First-principles data

compound & space group & theory & ε_static as supplied to AMSET & effective polar phonon energy [meV] \\
\hline
Pd3SnO8 & P21/c & phonons at Γ and the response to a field (r2SCAN) & 19.2 & 54 \\